DFT results

Sr3B2N4 [Pm-3m, #221], positive charge carriers (holes) by r2SCAN+SOC -> (S²σ/τ)_max at T = 300 K 11 ×10¹⁰ W/(m K² s), (S²σ/τ)_max at T = 600 K 25 ×10¹⁰ W/(m K² s), (S²σ/τ)_max at T = 900 K 34 ×10¹⁰ W/(m K² s)
thorium oxysulfide [P4/nmm, #129], positive charge carriers (holes) by HSE06+SOC -> absolute Seebeck coefficient S(T = 300 K) at doping level N = 1e+18 cm⁻³ 493 μV/K, absolute Seebeck coefficient S(T = 300 K) at doping level N = 1e+19 cm⁻³ 299 μV/K, absolute Seebeck coefficient S(T = 300 K) at doping level N = 1e+20 cm⁻³ 128 μV/K, absolute Seebeck coefficient S(T = 300 K) at doping level N = 1e+21 cm⁻³ 33 μV/K